First-principles data

formula	space group	case	method	remark	surface energy σ [J/m2]
CoRaO₆At	#149	(112̄0) facet, 10.4 Å thick film	DFT (r2SCAN)	-	0.74
MoV₁₀	#12	(001) facet, 5.6 Å thick film	MACE-MPA-0 (machine-learned potential)	-	2.93
InPd	#198	(001) facet, 7.8 Å thick film	DFT (LDA)	doubtful: it includes the strain energy of another functional's geometry	1.24
Pt2AuZn6	C2/m	(010) surface, 3.8 Å film	PET-MAD-S 1.6 (machine-learned potential)	-	1.12